DFT results

r²SCAN run on CeRhTe (space group F-43m) finished: site moments (Ce) = 0.94 μB, site moments (Rh) = -0.05 μB
r²SCAN run on CrCoAs2 (space group Pmn21) finished: site moments (Cr) = 2.59 μB, site moments (Co) = 0.99 μB
r²SCAN run on Ca7In2Ga (space group C2/c) finished: site moments (In) = 0.18 μB, site moments (Ga) = 0.16 μB
r²SCAN run on Mn4CoPt15 (space group P4/mmm) finished: site moments (Co) = 2.36 μB